Simulation summary

transition-state theory on r²SCAN+rVV10 gives Cu adatom on Cu(110), 1.5% biaxial tension (remark: not checked against measurements; the prefactor is assumed, and may be tenfold off) an atomic exchange rate per path, adatom with surface atom, at 25 °C of 400000 s⁻¹, an atomic exchange rate per path, adatom with surface atom, at 100 °C of 9.2e+06 s⁻¹, an atomic exchange rate per path, adatom with surface atom, at 250 °C of 3.3e+08 s⁻¹ and an atomic exchange rate per path, adatom with surface atom, at 400 °C of 2.4e+09 s⁻¹.
transition-state theory on r²SCAN+rVV10 gives a single adatom of Cu on W(110) with one quarter of its top-layer sites taken by Pt (remark: not checked against measurements; the added element's arrangement is assumed; the prefactor is assumed, and may be tenfold off) an atomic exchange rate per path, adatom with surface atom, at 25 °C of 5.9 s⁻¹, an atomic exchange rate per path, adatom with surface atom, at 100 °C of 1200 s⁻¹, an atomic exchange rate per path, adatom with surface atom, at 250 °C of 500000 s⁻¹ and an atomic exchange rate per path, adatom with surface atom, at 400 °C of 1.4e+07 s⁻¹.
transition-state theory on PBEsol gives a single adatom of Ru on Mo(110) with one quarter of its top-layer sites taken by Co (remark: not checked against measurements; the added element's arrangement is assumed; the prefactor is assumed, and may be tenfold off) an atomic exchange rate per path, adatom with surface atom, at 25 °C of 1.0 s⁻¹, an atomic exchange rate per path, adatom with surface atom, at 100 °C of 310 s⁻¹, an atomic exchange rate per path, adatom with surface atom, at 250 °C of 210000 s⁻¹ and an atomic exchange rate per path, adatom with surface atom, at 400 °C of 7.7e+06 s⁻¹.
transition-state theory on RPBE gives a single adatom of Mo on Co(0001) with one quarter of its top-layer sites taken by Bi (remark: not checked against measurements; the adatom is metastable, as it's lower once it enters or rearranges the surface; the added element's arrangement is assumed; the prefactor is assumed, and may be tenfold off) an atomic exchange rate per path, adatom with surface atom, at 25 °C of 2.4e+07 s⁻¹, an atomic exchange rate per path, adatom with surface atom, at 100 °C of 2.4e+08 s⁻¹, an atomic exchange rate per path, adatom with surface atom, at 250 °C of 3.3e+09 s⁻¹ and an atomic exchange rate per path, adatom with surface atom, at 400 °C of 1.4e+10 s⁻¹.
transition-state theory on r²SCAN+rVV10 with PBEsol's prefactor predicts that a single W adatom on one layer of pseudomorphic Ti on Ta(110) (remark: not checked against measurements; the program warned about an electronic state; the added element's arrangement is assumed; the prefactor is assumed, and may be tenfold off) has an atomic exchange rate per path, adatom with surface atom, at 25 °C of 0.031 s⁻¹, an atomic exchange rate per path, adatom with surface atom, at 100 °C of 21 s⁻¹, an atomic exchange rate per path, adatom with surface atom, at 250 °C of 35000 s⁻¹ and an atomic exchange rate per path, adatom with surface atom, at 400 °C of 2.2e+06 s⁻¹.
transition-state theory on r²SCAN+rVV10 with PBEsol's prefactor predicts that a single Mo adatom on Pd(100) (remark: this method missed its lab check on barriers; the adatom is metastable, as it's lower once it enters or rearranges the surface; functionals disagree on its spin; the slab's magnetism may be an artefact; the prefactor is assumed, and may be tenfold off) has an atomic exchange rate per path, adatom with surface atom, at 25 °C of 7.1e+09 s⁻¹, an atomic exchange rate per path, adatom with surface atom, at 100 °C of 2.7e+10 s⁻¹ and an atomic exchange rate per path, adatom with surface atom, at 250 °C of 1.2e+11 s⁻¹.
transition-state theory on PBEsol gives a single adatom of W on Ru(0001) with one quarter of its top-layer sites taken by Si (remark: not checked against measurements; the added element's arrangement is assumed; the prefactor is assumed, and may be tenfold off) an atomic exchange rate per path, adatom with surface atom, at 25 °C of 0.12 s⁻¹, an atomic exchange rate per path, adatom with surface atom, at 100 °C of 57 s⁻¹, an atomic exchange rate per path, adatom with surface atom, at 250 °C of 63000 s⁻¹ and an atomic exchange rate per path, adatom with surface atom, at 400 °C of 3.1e+06 s⁻¹.
transition-state theory on PBEsol gives Ru/Ir(110) (single adatom) (remark: the same calculation in r2SCAN+rVV10 missed its lab check on barriers; functionals disagree on its spin; the prefactor is assumed, and may be tenfold off) an atomic exchange rate per path, adatom with surface atom, at 25 °C of 2.8e-07 s⁻¹, an atomic exchange rate per path, adatom with surface atom, at 100 °C of 0.0015 s⁻¹, an atomic exchange rate per path, adatom with surface atom, at 250 °C of 28 s⁻¹ and an atomic exchange rate per path, adatom with surface atom, at 400 °C of 6500 s⁻¹.